DFT results

compound, symmetry, method, colour parameter L*, a*, b* value, chroma C*
Y3Ni3Si, C2/m, DFT-r2SCAN, 79, 0.00, 4, 4
cubic Li2AuSn, "F-43m, no. 216", DFT-r2SCAN, 67, 49, 14, 51
CsCmO3, Pm-3m, DFT-r2SCAN, 68, 6, 55, 55
Mg4GaSi3, Pmm2, DFT-r2SCAN, 74, 0.00, -9, 9
LaMg2Bi2, Cmcm, r²SCAN+rVV10, 79, -2, 1, 3
tetragonal SrNi2GeP, "I4mm, no. 107", DFT-r2SCAN, 76, 1, 18, 18
hexagonal Y3Mg3Rh2Ag, "P-62m, no. 189", DFT-r2SCAN, 82, 0.00, 0.00, 0.00
orthorhombic Mg2Pd2Zn, "Immm, no. 71", DFT-r2SCAN, 81, -1, 3, 3
orthorhombic Sc3Pd3In2Sn, "Amm2, no. 38", DFT-r2SCAN, 79, -1, 8, 8
tetragonal SnP, "P4/mmm, no. 123", DFT-r2SCAN, 84, 1, -5, 5
Cu3Al, P63/mmc, DFT-r2SCAN, 85, 5, 27, 27
orthorhombic RhZn2, "Cmcm, no. 63", DFT-r2SCAN, 79, 2, 3, 4
rhombohedral Ta2V3Mn, "R-3m, no. 166", DFT-r2SCAN, 83, 1, -1, 1
monoclinic Ca3Au7Si2, "P2/m, no. 10", DFT-r2SCAN, 80, -1, 5, 5
LaPt2Si3, I4/mmm, DFT-r2SCAN, 71, 2, -4, 5
monoclinic ordered IrGe0.25Si0.75, "Pm, no. 6", DFT-r2SCAN, 67, -1, -7, 7